DFT results

Q: What does WC give for Mg4CoPd2Ag (R-3m) (remark: not the ground state)?
A: The volume per atom is 15.6 A^3/atom.

Task: estimate the PET-OMat-S (machine-learned potential) result for Pb5Se7 (C2/m).
Answer: E<sub>form</sub> -0.30 eV/atom